Computed values

| crystal | space group | theory | Fermi-level density of states [per eV per atom] |
|---|---|---|---|
| Hf2NiPd3Al2 | P3m1 | r²SCAN | 0.57 |